DFT results

compound  case  theory  remark  upward shift of the absorption onset energy [eV]  optical effective mass of holes m*_opt [m_0]  intraband plasma frequency [eV]
bulk InP (F-43m) in which 3.7% of the indium sites are occupied by beryllium (impurity density 7.3×10²⁰ cm⁻³)  non-SOC calculation, ordered array of charge-neutral dopants, undoped r2SCAN+rVV10 cell parameters  LAK on r2SCAN geometries  the same calculation in HSE06 missed its lab check  0.341  0.569  1.33